{"compound": "USiO4", "space_group": "I41/amd", "method": "hybrid DFT (HSE06)", "maximum local spin moment [μ_B]": 1.692}